Computed values

crystal	case	theory	remark	result
clean Ir(111)	reaction SiCl4 → SiCl3* + Cl* (dissociative adsorption), cell cross-section 1.02 nm² parallel to the surface	r²SCAN+rVV10	-	zero-point vibrational contribution to the activation energy out of the adsorbed precursor state 0.00 eV; ZPE contribution to the saddle-point energy relative to the separated reactants -0.02 eV; change in zero-point energy on adsorption, before reaction -0.02 eV; zero-point vibrational contribution to the energy of reaction, with the separated reactants as the zero of energy and the product as the final state 0.00 eV
amorphous SiO2 (4.1 F nm⁻²)	ligand transfer F* + SOCl2 → Cl* + SOFCl, which hands Cl to a top Si atom (originally bonded to 3 O and 1 F), simulation cell with a 1.45 nm² cross-section parallel to the surface	r²SCAN+rVV10	one patch of a glass that a learned potential made; the surface is metastable, as it has a lower form	ZPE correction to Ea (from the adsorbed state) -0.03 eV; change in zero-point energy from the separated reactants to the transition state -0.02 eV; ZPVE correction to the adsorption energy before reaction 0.01 eV; zero-point correction to ΔEr, non-interacting reactants to non-interacting products -0.01 eV
bare Si0.5Ge0.5(100), with buckled dimers (p(2×2))	etch step CHF3(g) → CHF2 (on 1 Ge) + F (on 1 Si) (CHF3 breaking its C-F bond), 1.22 nm² cell	r²SCAN+rVV10	one random arrangement of the alloy	barrier ZPE correction (referenced to the adsorbed initial state) -0.04 eV; vibrational zero-point correction to the saddle-point energy relative to the infinitely separated reactants -0.03 eV; change in zero-point energy upon adsorption, before reaction 0.01 eV; zero-point energy difference, product minus isolated reactants -0.01 eV
H-covered AlN(000-1)	reaction Zn(C2H5)2(g) + H* → ZnC2H5* + C2H6(g) (exchange with a surface group; the molecule's C atom bonds to the surface group's H atom, and the rest of the molecule stays on the surface) at a surface N atom, θ(H) = 3/4 of atop sites, 1.00 nm² surface cell	r²SCAN+rVV10	-	ZPVE correction to ΔE‡ referenced to the adsorbed reactants -0.11 eV; ΔE_ZPE of the TS, referenced to infinitely separated reactants -0.11 eV; ZPE contribution to the adsorption energy of the intact reactant 0.00 eV; reaction zero-point energy change ΔZPE (infinitely separated reactants to infinitely separated products) 0.00 eV
Pt(111), with a quarter layer of O in fcc hollows (2×2)	etch step HCl(g) → Cl (on 1 Pt) + H (on 1 O) (HCl splitting its H-Cl bond, starting over Pt and O), 1.07 nm² cell	r²SCAN+rVV10	its electronic state is in doubt	ZPE correction to Ea (from the adsorbed state) -0.05 eV; change in zero-point energy from the separated reactants to the transition state -0.01 eV; ZPVE correction to the adsorption energy before reaction 0.05 eV; difference in zero-point vibrational energy between the product and the separated reactants 0.14 eV
Ge(100)-(2×1):F with one F per dimer atom	etch step (*Ge)2(*GeF)GeF + MeOH(g) → (*Ge)2(*GeF)Ge(OCH3) + HF(g) (MeOH replacing F), computational cell spanning 1.28 nm² in the surface plane	r²SCAN+rVV10	-	barrier ZPE correction (referenced to the adsorbed initial state) -0.03 eV; vibrational zero-point correction to the saddle-point energy relative to the infinitely separated reactants 0.03 eV; change in zero-point energy upon adsorption, before reaction 0.06 eV; ZPVE term in ΔEr (sep. reactants → sep. products) -0.07 eV
clean Rh(111)	etch step CCl4(g) → CCl3 (on 2 Rh) + Cl (on 3 Rh), where the CCl3 is held only through its Cl, with no bond from its C to the surface (CCl4 breaking its C-Cl bond), simulation cell with a 0.99 nm² cross-section parallel to the surface	r²SCAN+rVV10	r2SCAN+rVV10's magnetism here may be an artefact	ZPE correction to Ea (from the adsorbed state) -0.02 eV; change in zero-point energy from the separated reactants to the transition state -0.03 eV; ZPVE correction to the adsorption energy before reaction -0.01 eV
β-Si3N4(0001) with 6.0 F and 6.0 NH per nm²	ligand transfer F* + Hacac → acac* + HF, which hands acac to a top Si atom (originally bonded to 3 N and 1 F), 1.50 nm² cell	r²SCAN+rVV10	-	ZPE correction to Ea (from the adsorbed state) -0.09 eV; change in zero-point energy from the separated reactants to the transition state -0.08 eV; ZPVE correction to the adsorption energy before reaction 0.01 eV; zero-point correction to ΔEr, non-interacting reactants to non-interacting products -0.11 eV
GaN(0001), with three Cl for every four top Ga atoms	etch step *GaCl + *N + HF(g) + H2O(g) → *GaCl-F + *N-H + H2O(g), where F is shared with Ga and Ga (HF splitting its H-F bond over GaCl and N, with H2O as the proton's relay), at a site where one N atom starts bonded to Ga at 1.93, Ga at 1.94, Ga at 1.95, Ga at 1.98 Å, 1.05 nm² cell	r²SCAN+rVV10	other bonds change too; the polar slab has an unscreened field; the saddle covers only a later part of the step	ZPE correction to Ea (from the adsorbed state) -0.10 eV; change in zero-point energy from the separated reactants to the transition state 0.07 eV
a-Al2O3 surface, OH coverage 7.2 nm⁻²	reaction O-H* + SiH3(NiPr2) → O-SiH3* + HNiPr2 (first ligand exchange), cell cross-section 1.11 nm² parallel to the surface	r²SCAN+rVV10	one patch of a glass that a learned potential made	zero-point vibrational contribution to the activation energy out of the adsorbed precursor state 0.04 eV; ZPE contribution to the saddle-point energy relative to the separated reactants 0.05 eV; change in zero-point energy on adsorption, before reaction 0.01 eV; change in the reaction energy on including ZPE, for separated reactants going to separated products 0.03 eV
hydroxylated monoclinic ZrO2(-111), with 4.5 bridging OH per nm²	reaction O-H* + AlEt3 → O-AlEt2* + C2H6 (first ligand exchange), calculated in a cell of 1.33 square nanometers	r²SCAN+rVV10	-	ZPVE correction to ΔE‡ referenced to the adsorbed reactants -0.09 eV; ΔE_ZPE of the TS, referenced to infinitely separated reactants -0.06 eV; reaction zero-point energy change ΔZPE (infinitely separated reactants to infinitely separated products) 0.03 eV
hydroxylated m-HfO2(-111) surface with 2.3 nm⁻² terminal and 2.3 nm⁻² bridging OH	reaction O-SiH3* + H2O → O-SiH2(OH)* + H2 (co-reactant's ligand exchange; following O-H* + SiH3(NiPr2) → O-SiH3* + HNiPr2; the grafted Si is bonded to two O of the surface), calculated in a cell of 1.31 square nanometers	r²SCAN+rVV10	-	ZPVE correction to ΔE‡ referenced to the adsorbed reactants -0.14 eV; ΔE_ZPE of the TS, referenced to infinitely separated reactants -0.02 eV; ZPE contribution to the adsorption energy of the intact reactant 0.12 eV; reaction zero-point energy change ΔZPE (infinitely separated reactants to infinitely separated products) -0.12 eV